First-principles data

compound	space group	functional	result
BiGa5Ba5	P-6m2, No. 187	r2SCAN	interband ε2 (3 eV) 14; interband ε2 (5 eV) 4.5
NiCr3Sb4	P-3m1, No. 164	r2SCAN	resistivity times mean free path along worst axis 46.6 ×10⁻¹⁶ Ω m²; spin polarisation of current 33 %
TiZrSc	P-6m2, No. 187	r2SCAN	mean interband ε2 from 800 to 2500 nm 33
Co2CuAgF8	Cmmm, No. 65	r2SCAN+U	plasma frequency 1.34 eV; rms Fermi velocity 1.58 ×10⁵ m/s; resistivity times mean free path 46.0 ×10⁻¹⁶ Ω m²; lowest plasma frequency 0.60 eV; highest plasma frequency 2.09 eV; resistivity times mean free path along best axis 20.4 ×10⁻¹⁶ Ω m²